Calculated properties

CeCuCl6 (P2/c, no. 13) / r2SCAN+U / site magnetic moment (max.): 0.53 μ_B / saturation magnetization: 0.00 T / FM stabilisation energy against the most favourable competing order: -28.6 meV per magnetic atom
NaSrSb (P-62m, no. 189) / r²SCAN / r2SCAN electronic dielectric constant: 7.91
ScNbO3 (Pca21) / r²SCAN / theoretical density: 5.21 g/cc / E_hull (compound itself excluded from the hull): 20 meV/atom / cohesive energy: 7.03 eV atom⁻¹
Cd2BeO3 (Cmc21) / AMSET (on r2SCAN's bands) / μe in the photovoltaic cell: 148.6 cm²/(V s) / hole mobility μp in the solar cell: 8.0 cm²/(V s)
La3GdRuI5 (P1, no. 1) / r²SCAN / theoretical density: 5.60 g/cc / E_hull (compound itself excluded from the hull): 32 meV/atom / cohesive energy: 4.18 eV atom⁻¹
YV5Co3 (Pmmm, no. 47) / r²SCAN / net spin moment: 0.11 μ_B/atom
InTa3N6 (Cmcm, no. 63) / r²SCAN / formation energy: -0.82 eV atom⁻¹
Ga2Sn2O5 (Cmmm, no. 65) / r2SCAN+rVV10 / theoretical density: 5.06 g/cc / E_hull (compound itself excluded from the hull): 264 meV/atom / cohesive energy: 4.61 eV atom⁻¹
HgIn2SnAs4 (I-42m, no. 121), (110) surface / r2SCAN+rVV10 / surface energy γ: 0.64 J/m^2
Mo2Sb3P2 (Pmm2, no. 25) / r2SCAN+rVV10 / theoretical density: 6.90 g/cc / E_hull (compound itself excluded from the hull): 112 meV/atom / cohesive energy: 4.23 eV atom⁻¹ / DOS(EF): 0.48 per eV per atom
FeGa (P63/mmc, no. 194) / r²SCAN / formation energy: -0.06 eV atom⁻¹
ZrCoRh2 (P4/mmm, no. 123) / GGA-PBEsol / theoretical Eg: 0.00 eV